Calculated properties

formula	case	method	remark	result
polar orthorhombic HfO2 (space group 29) with cation-site Ca at 6.25% and compensating O vacancies on 3.12% of the O sublattice	zero pressure, one Hf30Ca2O62 SQS	r2SCAN+rVV10	-	cell volume per cation 33.46 Å³; mean polar displacement of the anions from their fluorite sites 0.267 Å
polar orthorhombic (Pca21) HfO2 with 12.5% Ce on the cation sites, the dopants filling adjacent cation planes in turn, normal to the b axis	Hf28Ce4O64 cell at zero stress, coherent polarization reversal along the Pbcm pathway, O ions moving across the cation planes	r2SCAN+rVV10	-	transition-state cell volume normalised by the number of cation sites 33.29 Å³; calculated E_gap (at the transition state) 2.17 eV
wurtzite AlN with In on 33.3% of the cation sites	(0001) film at +3% biaxial strain, one quasi-random Al32In16N48 cell, lowest unconstrained path found for polarization reversal in 48 formula units	r2SCAN+rVV10	-	transition-state cell volume normalised by the number of cation sites 24.92 Å³; transition-state c/a ratio 1.546; calculated E_gap (at the transition state) 1.94 eV
P21/c ZrO2 with 6.25% of the cations replaced by Gd, charge-balanced by O vacancies at 1.56% site concentration	+3% biaxial strain relative to the polar phase's (001) plane, lowest-energy orientation for this phase, one Zr30Gd2O63 SQS cell	r2SCAN+rVV10	-	cell volume per cation 36.15 Å³; average in-plane normal stress, (σ1 + σ2)/2, tension positive 3.6 GPa
Al,Ce-codoped polar orthorhombic (Pca2_1) Hf0.5Zr0.5O2 with Al on 6.25% and Ce on 3.12% of the cation sites and compensating vacancies on 1.56% of the O sites	stress-free, one Zr15Hf14Al2CeO63 SQS, homogeneous ferroelectric reversal, oxygen shifting across the cation planes via the Pbcm phase	r2SCAN+rVV10	-	transition-state cell volume normalised by the number of cation sites 32.38 Å³; calculated E_gap (at the transition state) 1.91 eV
polar orthorhombic HfO2 (space group 29) with cation-site Al at 6.25% and compensating O vacancies on 1.56% of the O sublattice	-3% biaxially strained (001) film, disorder represented by a single Hf30Al2O63 SQS, concerted polarization flip via Pbcm as the oxygens pass between cations from one side of their plane to the other	r2SCAN+rVV10	-	transition-state cell volume normalised by the number of cation sites 31.43 Å³; calculated E_gap (at the transition state) 4.05 eV
layered hexagonal AlN, held flat, with Ge substituted on 6.25% of cation sites and 2.08% of cation sites left vacant for charge compensation	zero pressure, one Al44Ge3N48 SQS	r2SCAN+rVV10	-	cell volume per cation 19.49 Å³; c/a 1.265
Gd,Si-codoped polar orthorhombic (Pca2_1) Hf0.5Zr0.5O2 with Gd on 6.25% and Si on 3.12% of the cation sites and compensating vacancies on 1.56% of the O sites	stress-free, single Zr15Hf14Gd2SiO63 special quasirandom structure, collective polarization reversal through the nonpolar tetragonal intermediate	r2SCAN+rVV10	4f levels left out	transition-state cell volume normalised by the number of cation sites 33.87 Å³; calculated E_gap (at the transition state) 4.04 eV